Computed values

RPBE ΔSCF on r²SCAN+rVV10 geometries predicts that a surface W atom (bonded to H and 10 W; level with the adsorbate-free surface's top heavy atom) beside intact adsorbed SiMe3(NEt2) on uncovered (110) face of tungsten (adsorbate coverage of 0.88 per nm²) (remark: its lab check passed, but had no case like this) has an EB(W 4f7/2) (EF = 0, calibrated to one experimental line) of 31.16 eV and a W 4f7/2 core-level shift with respect to the substrate line of -0.23 eV.
HSE06 ΔSCF on r²SCAN+rVV10 geometries gives a W atom (in F4W; bonded to 4 F, and to 2 O of the surface) of the adsorbed product of the step O-H* + O-WF5* → (O)2WF4* + HF (earlier: WF6 binds at O-H and loses F as HF) on α-cristobalite SiO2(101) with 4.9 single silanols per nm² (coverage 0.61 per nm²) (remark: its lab check passed, but had no case like this; its calibration, in a metal, may not carry over; the product may have lower forms; less sure, as electrons probably drifted into a level that the hole pulls down; functionals disagree widely; less sure for a transition metal in a compound) a binding energy Eb of the tungsten 4f7/2 level with respect to the vacuum level of the surface without adsorbates (calibrated to one measured line) of 44.15 eV.
HSE06 ΔSCF on r²SCAN+rVV10 geometries gives a W atom (bonded to 6 C) of intact adsorbed W(CO)6 on fluorinated monoclinic HfO2(-111), with 18.3 F per nm² (coverage 0.76 per nm²) (remark: its lab check passed, but had no case like this; the surface is metastable, as it has a lower form; its calibration, in a metal, may not carry over; a bond of the surface opens; less sure for a transition metal in a compound) a binding energy Eb of the tungsten 4f7/2 level with respect to the vacuum level of the surface without adsorbates (calibrated to one measured line) of 37.74 eV.
r²SCAN ΔSCF on r²SCAN+rVV10 geometries gives a W atom (bonded to 6 F, and to N of the surface) of intact adsorbed WF6 on pristine GaN(10-10) (adsorbate coverage of 1.01 per nm²) (remark: its lab check passed, but had no case like this; partly dissociated, with a bond stretched by over 18%; its calibration, in a metal, may not carry over; less sure, as electrons probably drifted into a level that the hole pulls down; functionals disagree widely; less sure for a transition metal in a compound) a binding energy Eb of the tungsten 4f7/2 level with respect to the vacuum level of the surface without adsorbates (calibrated to one measured line) of 41.33 eV.